DFT results

Ca8PN4(001) slab (F-43m), 15.7 Å film
functional: PBEsol
work function φ: 2.12 eV

PdCoNiRhO6 (R3)
functional: PET-OMat-S (machine-learned potential)
bulk modulus K: 180 GPa

MgZnHfO4 (Imma), phosphorus substituting for oxygen (P_O) (next to 2 Hf, 1 Mg and 1 Zn), 1 in 16
functional: DD-RSH-CAM
remark: doubtful
calculated largest gap near E_F: 2.552 eV

Mn3Pd7(100) slab (C2/m), 13.6 Å film
functional: PBEsol
remark: not the ground state
calculated electronic band gap: 0.00 eV